| Formula | Space group | Method | Result |
|---|---|---|---|
| CsAuCl2 | R-3m | r2SCAN+rVV10 | absolute value of eQV_zz/h at the gold nucleus 545 MHz; highest NQR transition frequency for Au 272 MHz |
| monoclinic RbHgInCl4 | P21/m | r2SCAN+rVV10 | absolute value of eQV_zz/h at the mercury nucleus 45.5 MHz; highest NQR transition frequency for Hg 23.3 MHz |
| NiAu3As8 | R-3 | DFT-r2SCAN | absolute value of eQV_zz/h at the gold nucleus 28.5 MHz; highest NQR transition frequency for Au 14.5 MHz |
| rhombohedral Sc2Au2Zn15 | R-3m | DFT-r2SCAN | absolute value of eQV_zz/h at the gold nucleus 36.5 MHz; highest NQR transition frequency for Au 18.3 MHz |
| VCrRhIr | Pmmm | DFT-r2SCAN | absolute value of eQV_zz/h at the iridium nucleus 206 MHz; highest NQR transition frequency for Ir 103 MHz |
| rhombohedral BaIrSb2 | R-3m | r2SCAN+rVV10 | absolute value of eQV_zz/h at the iridium nucleus 132 MHz; highest NQR transition frequency for Ir 65.8 MHz |
| hexagonal Zr3Ir2PtZn3 | P-62m | DFT-r2SCAN | absolute value of eQV_zz/h at the iridium nucleus 629 MHz; highest NQR transition frequency for Ir 315 MHz; V_zz at the Pt nucleus 15.1 ×10²¹ V/m²; asymmetry parameter of the electric field gradient at Pt 0.00 |
| YRh2Au | P4/mmm | DFT-r2SCAN | absolute value of eQV_zz/h at the gold nucleus 194 MHz; highest NQR transition frequency for Au 97.0 MHz |
| tetragonal Mg2IrAg | P4/mmm | DFT-r2SCAN | absolute value of eQV_zz/h at the iridium nucleus 335 MHz; highest NQR transition frequency for Ir 168 MHz |
| monoclinic La2NiAuZn | P21/m | DFT-r2SCAN | absolute value of eQV_zz/h at the gold nucleus 287 MHz; highest NQR transition frequency for Au 147 MHz |
| tetragonal Na2SrIrO4 | I-4m2 | DFT-r2SCAN | absolute value of eQV_zz/h at the iridium nucleus 1111 MHz; highest NQR transition frequency for Ir 556 MHz; asymmetry parameter of the electric field gradient at O 0.13 |
| LaIrSb | I41md | r2SCAN+rVV10 | absolute value of eQV_zz/h at the iridium nucleus 702 MHz; highest NQR transition frequency for Ir 358 MHz |
| Cs2US2Cl2 | I4/mmm | r2SCAN+rVV10 | absolute value of eQV_zz/h at the sulfur nucleus 0.693 MHz; highest NQR transition frequency for S 0.347 MHz; V_zz at the Cl nucleus 2.70 ×10²¹ V/m²; asymmetry parameter of the electric field gradient at Cl 0.27; absolute value of eQV_zz/h at the chlorine nucleus 5.34 MHz; highest NQR transition frequency for Cl 2.70 MHz |
| tetragonal Ca2Pd5Au2In | P4/mbm | DFT-r2SCAN | absolute value of eQV_zz/h at the gold nucleus 408 MHz; highest NQR transition frequency for Au 211 MHz |
| orthorhombic LiHgPu2O8 | Cmmm | r2SCAN+U | absolute value of eQV_zz/h at the mercury nucleus 507 MHz; highest NQR transition frequency for Hg 254 MHz |
| orthorhombic CsAu2AsSe4 | I222 | r2SCAN+rVV10 | absolute value of eQV_zz/h at the gold nucleus 571 MHz; highest NQR transition frequency for Au 289 MHz |
| hexagonal RuIrB2 | P-6m2 | DFT-r2SCAN | absolute value of eQV_zz/h at the iridium nucleus 317 MHz; highest NQR transition frequency for Ir 159 MHz; V_zz at the B nucleus 0.03 ×10²¹ V/m² |
| cubic Mg3Ir2Ga | Fd-3m | DFT-r2SCAN | absolute value of eQV_zz/h at the iridium nucleus 329 MHz; highest NQR transition frequency for Ir 164 MHz |
| rhombohedral Pd2AuGe4 | R-3m | DFT-r2SCAN | absolute value of eQV_zz/h at the gold nucleus 222 MHz; highest NQR transition frequency for Au 111 MHz |
| tetragonal Ba2Pt3AuBi4 | P-4m2 | r2SCAN+rVV10 | absolute value of eQV_zz/h at the gold nucleus 59.7 MHz; highest NQR transition frequency for Au 29.8 MHz |
| HfIrPdGa | I-4m2 | DFT-r2SCAN | absolute value of eQV_zz/h at the iridium nucleus 251 MHz; highest NQR transition frequency for Ir 125 MHz; V_zz at the Pd nucleus -0.49 ×10²¹ V/m²; absolute value of eQV_zz/h at the palladium nucleus 7.81 MHz; highest NQR transition frequency for Pd 2.34 MHz |
| LaIrAl | Pbcm | DFT-r2SCAN | absolute value of eQV_zz/h at the iridium nucleus 529 MHz; highest NQR transition frequency for Ir 277 MHz |
| tetragonal Mg5PdAu2In2 | P4/mbm | DFT-r2SCAN | absolute value of eQV_zz/h at the gold nucleus 94.0 MHz; highest NQR transition frequency for Au 54.2 MHz |
| Pb2FeIrO8 | Cmmm | DFT-r2SCAN | absolute value of eQV_zz/h at the iridium nucleus 402 MHz; highest NQR transition frequency for Ir 205 MHz |